{"compound": "amorphous In-Ga-Zn oxide (In:Ga:Zn = 1:1:4)", "system": "In atom (with a share of the trapped electrons; neighbours O at 2.06, 2.21, 2.29 and 2.31 Å; nearest metal Zn at 2.61 Å; 2.68 Å from the defect) at interstitial H (charge -1; as a hydroxyl; nearest metals Zn at 2.4 Å, Zn at 2.6 Å, Zn at 2.6 Å, Ga at 2.7 Å and In at 2.7 Å)", "method": "LAK on r2SCAN geometries", "remark": "such values missed their lab check, which had only other elements; a learned potential made the glass; the structure isn't a minimum in HSE06; it may ionize in a larger cell; metals trap two of the electrons, and in HSE06 such forms are almost never as stable as charge +1", "QCC C_Q for In-115 [MHz]": -364, "EFG asymmetry parameter η": 0.34}
{"compound": "amorphous InGaZnO4 cooled from the melt at 270 K/ps", "system": "In atom (bonded to 6 O; 3.49 Å from the defect) at an O vacancy holding two H (charge +2; as one H on metal and a hydroxyl; the missing O was bonded to 3 Zn; nearest metals Zn at 1.8 Å, Zn at 2.2 Å, Zn at 2.5 Å, Zn at 3.2 Å and In at 3.7 Å)", "method": "HSE06 on r2SCAN geometries", "remark": "such values missed their lab check, which had only other elements; a learned potential made the glass", "QCC C_Q for In-115 [MHz]": 166}